DFT results

clean ZnO(10-10) (wurtzite), reaction Zr(NMe2)4 → Zr(NMe2)3* + NMe2* (dissociative adsorption), in-plane supercell area 1.34 nm² by r²SCAN+rVV10 (remark: crowded by its periodic images; the saddle covers only a later part of the step) => net Bader charge of the reacting Zn atom at the saddle point 1.22 e, net Bader charge of the reacting O atom at the saddle point -1.30 e, net Bader charge of the reacting Zr atom at the saddle point 2.46 e, net Bader charge of the reacting N atom at the saddle point -1.18 e